Ni2AuPb [No. 123] by HSE12s → lowest zone-center optical phonon frequency (negative if imaginary) 59.13 cm⁻¹
NaGeP [No. 160] by GGA-PBEsol → lowest zone-center optical phonon frequency (negative if imaginary) 106.3 cm⁻¹, relative permittivity ε_r (electronic contribution, averaged over directions) 10.62, average lattice thermal conductivity at room temperature 6.788 W m⁻¹ K⁻¹, lattice thermal conductivity perpendicular to the c axis at room temperature 9.046 W m⁻¹ K⁻¹, lattice contribution to the c-axis thermal conductivity at room temperature 2.271 W m⁻¹ K⁻¹, direction-averaged lattice contribution to the thermal conductivity at room temperature with every element isotopically pure 7.239 W m⁻¹ K⁻¹
YRu2AlSi [I4mm] by MACE-MPA-0 (machine-learned potential) → lowest zone-center optical phonon frequency (negative if imaginary) 106.9 cm⁻¹
Ti2Se3 [No. 167] by HSE → lowest zone-center optical phonon frequency (negative if imaginary) 91.69 cm⁻¹
InGa3As3Sb [No. 6] by HSE → lowest zone-center optical phonon frequency (negative if imaginary) 45.71 cm⁻¹
AlB3SbAs3 [Pm] by HSE → lowest zone-center optical phonon frequency (negative if imaginary) 84.79 cm⁻¹
Pb5S4Te [No. 12] by GGA-PBEsol → lowest zone-center optical phonon frequency (negative if imaginary) 33.53 cm⁻¹
MgF2 [No. 227] by r²SCAN → lowest zone-center optical phonon frequency (negative if imaginary) 35.40 cm⁻¹, relative permittivity ε_r (electronic contribution, averaged over directions) 1.391, static refractive index n(0) averaged over directions 1.179, birefringence (n_e − n_o) 0.000; vs measured: MgF2 (P42/mnm): refractive index 1.39 (at 500 nm, wavelength approximate), size of the birefringence 0.012 (single crystal, green light, optically positive); MgF2 (rutile, P42/mnm): electronic permittivity 1.9
ZrRh2Li [No. 123], +1.2% shear deformation between [110] and [001] by HSE → lowest zone-center optical phonon frequency (negative if imaginary) 129.2 cm⁻¹
Hg2Cd4SeTe5 [No. 156] by r²SCAN → lowest zone-center optical phonon frequency (negative if imaginary) 15.43 cm⁻¹, average lattice thermal conductivity at room temperature 1.339 W m⁻¹ K⁻¹, direction-averaged lattice contribution to the thermal conductivity at room temperature with every element isotopically pure 1.347 W m⁻¹ K⁻¹
NaYIn2Cl6 [No. 146], same cell size and shape as NaScIn2Cl6 by r²SCAN → lowest zone-center optical phonon frequency (negative if imaginary) 16.26 cm⁻¹, relative permittivity ε_r (electronic contribution, averaged over directions) 3.587, static refractive index n(0) averaged over directions 1.894, birefringence (n_e − n_o) -0.029
Li2SiSe3 [Imm2] by GGA-PBEsol → lowest zone-center optical phonon frequency (negative if imaginary) 44.55 cm⁻¹
AuInSb [P3m1] by GGA-PBEsol → lowest zone-center optical phonon frequency (negative if imaginary) 96.35 cm⁻¹, phonon resistivity ρ_ph perpendicular to c at room temperature 21.57 μΩ cm, ρ_ph(300 K) along c 22.27 μΩ cm, electron-phonon coupling constant λ 1.164, 300 K electron mean free path 4.170 nm
MgZnSe2 [No. 115] by GGA-PBEsol → lowest zone-center optical phonon frequency (negative if imaginary) 70.06 cm⁻¹, average lattice thermal conductivity at room temperature 12.49 W m⁻¹ K⁻¹, lattice thermal conductivity perpendicular to the c axis at room temperature 13.27 W m⁻¹ K⁻¹, lattice contribution to the c-axis thermal conductivity at room temperature 10.94 W m⁻¹ K⁻¹, direction-averaged lattice contribution to the thermal conductivity at room temperature with every element isotopically pure 13.10 W m⁻¹ K⁻¹
Mg2CdZn2Se5 [I-4m2] by GGA-PBEsol → lowest zone-center optical phonon frequency (negative if imaginary) 40.40 cm⁻¹, relative permittivity ε_r (electronic contribution, averaged over directions) 6.277, average lattice thermal conductivity at room temperature 6.552 W m⁻¹ K⁻¹, lattice thermal conductivity perpendicular to the c axis at room temperature 7.744 W m⁻¹ K⁻¹, direction-averaged lattice contribution to the thermal conductivity at room temperature with every element isotopically pure 6.772 W m⁻¹ K⁻¹, static refractive index n(0) averaged over directions 2.505
Sr2Ir2AlSi [No. 99], -4.5% equibiaxial strain in (001), other strain components zero by GGA-PBEsol → lowest zone-center optical phonon frequency (negative if imaginary) 110.3 cm⁻¹